First-principles data

Crystal, Space group, System, Functional, Remark, Result
HfTa2Ge2 (hafnium tantalum germanide), "P4/mbm, tetragonal", -, PET-MAD-S 1.6 (machine-learned potential), -, heat of formation -0.46 eV/atom
Y3BiTe2 (yttrium bismuth telluride), "C2/m, monoclinic", "(010) surface, 13.0 Å slab", HSE06, -, density of electronic states g(E) within roughly 0.2 eV on either side of the Fermi level 0.543 states/eV per atom
cubic perovskite strontium ferrate(IV), -, "neutral Fe antisite on the Sr site (Fe(Sr)), 35-site supercell", r2SCAN, -, average outward relaxation of the first-neighbor shell around the defect -0.026 Å; largest host-atom relaxation distance 0.196 Å
Pt3AgCu2Al2 intermetallic, "Pmmm, orthorhombic", "neutral Cu antisite on the Al site (Cu(Al)), 32-atom cell, chemical potentials of the pure elements", PBEsol, -, formation energy 1.42 eV
YSc2RhAl3Si2, "Amm2, orthorhombic", -, SCAN+rVV10, -, density of electronic states g(E) within roughly 0.4 eV on either side of the Fermi level 0.321 states/eV per atom
Mg5Zn3O8 (magnesium zinc oxide), "Pm, monoclinic", "neutral O vacancy (V(O)) (site 5 of 8), 32-site supercell", DD-RSH-CAM, -, calculated HOMO-LUMO energy gap ΔEHL 2.604 eV
Ta2WMoP4 (tantalum tungsten molybdenum phosphide), "P-6m2, hexagonal", "neutral Ta vacancy (V(Ta)), 32-site supercell", HSE06, "doubtful: the average over energy may be far from the value at the Fermi level itself, and can even change the other way", density of electronic states g(E) within roughly 0.4 eV on either side of the Fermi level 0.333 states/eV per atom
V2WMoTe8, P3m1, "neutral Mo vacancy, 48-atom cell", r2SCAN+rVV10, -, average outward relaxation of the first-neighbor shell around the defect -0.047 Å; largest host-atom relaxation distance 0.068 Å
WIr2Al intermetallic, "P4/mmm, tetragonal", "(110) surface, 4.0 Å slab", SCAN+rVV10, -, workfunction 5.05 eV
Rb2AgCoCl6 (rubidium silver cobalt chloride), "Fm-3m, cubic", "Zn-for-Co substitution (Zn(Co)), sublattice concentration 1/4", r2SCAN+rVV10, -, net spin magnetic moment per cell 5 μ_B; max. atomic spin moment ms 2.031 μ_B
γ-TiAl, P4/mmm, "neutral Ti-on-Al antisite, 32-atom cell", LAK, -, density of electronic states g(E) within roughly 0.4 eV on either side of the Fermi level 0.854 states/eV per atom
AsP, -, "Pb-for-As substitution (Pb(As)) in a sheet, sublattice concentration 1/16", PBEsol, "doubtful: a missing or small moment may come from starting with too little spin, or none", workfunction 5.35 eV